First-principles data

At the r2SCAN level, Ti substituting for Al at the Σ5 (310)[001] symmetric tilt grain boundary in CsCl-type IrAl (substituting on the most compressed Al site, one solute atom per 0.85 nm²) (remark: not checked against measurements) shows an energy of the segregated solute minus that of the solute on a substitutional site in bulk IrAl of -0.39 eV.